First-principles data

Crystal  Space group  System  Method  Remark  Result
hafnon (hafnium silicate)  -  Y–H complex (Y_{Hf}–H_{i})  hybrid DFT (HSE06)  -  binding energy (positive if they attract) (Fermi level at the valence band's top) 0.23 eV; binding energy (positive if they attract) (Fermi level at mid-gap) 0.50 eV; binding energy (positive if they attract) (Fermi level at the conduction band's bottom) -0.26 eV; binding energy (positive if they attract) (between neutral defects) 6.29 eV
ordered Mg0.75Zn0.25Te  No. 215  Li replacing Zn (Li_{Zn})  r²SCAN+rVV10 with HSE06 band edges  further charges may be stable  zero phonon line (electron capture at charge 0) 2.34 eV; relaxation energy (electron capture at charge 0) 0.54 eV; mean phonon energy (electron capture at charge 0) 23 meV; lower bound on the Huang Rhys factor (electron capture at charge 0) 23.6; classical barrier to nonradiative capture (electron capture at charge 0) 1.50 eV; emission peak if radiative (electron capture at charge 0) 1.80 eV
Bi2 Br1 Nd1 O4  No. 123  antisite Nd on the Bi sublattice (Nd_{Bi}), in the growth environment that most promotes this defect  r²SCAN with HSE06 band edges  Its formation energy is below zero at every Fermi level, so either the crystal takes up this defect in bulk, or a competing phase that would limit it isn't listed  formation energy with Fermi level in mid gap -0.19 eV
(110)-oriented intermetallic Rb2In3 surface  No. 139  Rb-terminated, with In beneath and, on the other side, In-terminated, with RbIn beneath  DFT (r2SCAN)  -  mean surface energy 0.39 J/m²; mean tensile surface stress averaged over directions 0.7 N/m
Mg3Nb2O8 (magnesium niobium oxide)  No. 64  (110) surface plane, O-terminated, with half a layer of O and MgNbO beneath, from the bulk band edges  DFT (r2SCAN)  -  ionization energy 8.41 eV
polar orthorhombic zirconia  -  vacant O site (Va_{O}), 4a position with (x, y, z) = (0.13, 0.43, 0.36)  hybrid DFT (HSE06)  further charges may be stable  emission width at 300 K (hole capture at charge +1) 0.64 eV
polar orthorhombic hafnium oxide  -  Pd_{i} diffusion, neutral charge state  hybrid DFT (HSE06)  -  migration barrier (along [0 0 1]) 0.93 eV
Mg2Ni3P  R-3m  (01-12) surface, ending in NiP over Mg and, on the other side, ending in Mg over 2 Ni  DFT (r2SCAN)  -  mean surface energy 1.50 J/m²; mean tensile surface stress averaged over directions 1.7 N/m